We ran HSE06 on Ta5W3 (Im-3m, #229) (remark: doubtful) and found that its mixing enthalpy (reference states: W and Ta, both in space group Im-3m) is -48.06 meV atom⁻¹.